According to rev-vdW-DF2, V2WS4Te2 (space group P3m1) has a formation energy of -0.65 eV per atom.
According to optPBE-vdW, F6PbSr (space group R-3) has a formation energy of -2.83 eV per atom.